First-principles data

Task: estimate the HSE06 result for YInSc2B2N6 (space group Cm, No. 8).
Answer: calculated E_g^dir 1.650 eV

Task: estimate the HSE06 result for Ga5Al2SbAs6 (space group R3m, No. 160) (+2% [11-20] uniaxial strain).
Answer: calculated E_g^dir 0.440 eV, strain-induced change in total energy 3.504 meV atom⁻¹ and uniaxial stress σ (positive in tension) 2.314 GPa

Task: estimate the HSE06 result for CuPt-ordered GaAs0.5Sb0.5 (space group R3m, No. 160) (+3% isotropic strain within the (0001) plane).
Answer: calculated E_g^dir 0.180 eV
When unstrained GaAs0.5Sb0.5 (alloy, F-43m) is measured, the band gap is 0.81 eV.

Q: What does rSCAN give for Ba2AuP (space group Fm-3m, No. 225) (+0.75% isotropic strain within the (111) plane)?
A: The calculated E_g^dir is 1.121 eV.

Task: estimate the HSE06 result for K4GaBr5 (space group I4, No. 79).
Answer: calculated E_g^dir 4.340 eV

Q: What does HSE06 give for Mg6HgSe3Te4 (space group R3m)?
A: The calculated E_g^dir is 1.584 eV and the orientationally averaged effective hole mass (harmonic average) is 0.306 mₑ.

Task: estimate the HSE12 result for LiAlF4 (space group Cmmm, No. 65).
Answer: calculated E_g^dir 10.83 eV

Q: What does HSE06 give for AgCaAsO4 (space group I-4, No. 82)?
A: The calculated E_g^dir is 3.919 eV.

Task: estimate the HSE06 result for Ca4PbTeSe4 (space group I4/m, No. 87).
Answer: calculated E_g^dir 2.239 eV

Q: What does DD-RSH-CAM give for InNbO4 (space group P2/c, No. 13)?
A: The calculated E_g^dir is 6.236 eV.

Q: What does r2SCANh give for ScGa2N3 (space group Immm, No. 71)?
A: The calculated E_g^dir is 2.990 eV.

Q: What does HSE06 give for Ba3Sc2Cu2O5Te2 (space group I4/mmm, No. 139)?
A: The calculated E_g^dir is 2.317 eV.

Task: estimate the HISS+SOC result for Y2SeO5 (space group Aem2, No. 39) (keeping the Bi2SeO5 lattice).
Answer: calculated E_g^dir 6.041 eV

Q: What does HSE06 give for Ca4PCl5 (space group C2/m, No. 12) (keeping the Ca4PBr5 lattice)?
A: The calculated E_g^dir is 3.140 eV.

Task: estimate the HSE06 result for ordered Cd0.25Zn0.75Te (space group R3m, No. 160).
Answer: calculated E_g^dir 1.933 eV

Q: What does HSE06 give for CsLiPbF6 (space group P312, No. 149)?
A: The calculated E_g^dir is 5.686 eV.

Q: What does r2SCAN50 give for half-Heusler NbIrGe (space group F-43m) (+3% uniaxial strain along [111], other dimensions held)?
A: The calculated E_g^dir is 4.345 eV.

Q: What does DD-RSH-CAM give for KO (space group P4_2/mnm, No. 136)?
A: The calculated E_g^dir is 5.826 eV and the median ħω of optical transitions is 14.30 eV.

Task: estimate the HSE06 result for cubic Sr2Si (under biaxial strain of +1.6% in the (001) plane, other dimensions fixed).
Answer: calculated E_g^dir 0.779 eV

Q: What does rVV10 give for AcF2I (space group P-3m1)?
A: The calculated E_g^dir is 4.145 eV.

Q: What does DD-r2SCANH+SOC give for BeHgZn3S5 (space group R3m)?
A: The calculated E_g^dir is 2.398 eV.

Task: estimate the BLYP result for LaYO3 (space group P3m1, No. 156).
Answer: calculated E_g^dir 4.499 eV

Q: What does HSE06 give for Bi2O2Te (space group I4/mmm, No. 139) (under biaxial strain of +1.6% in the (110) plane, other dimensions fixed)?
A: The calculated E_g^dir is 1.508 eV, the strain-induced change in total energy is 5.786 meV atom⁻¹ and the average in-plane stress (tensile positive) is 2.758 GPa.

Task: estimate the DD-RSH-CAM result for Al4CO4 (space group Cmc2_1, No. 36) (-2% [010] uniaxial strain).
Answer: calculated E_g^dir 6.790 eV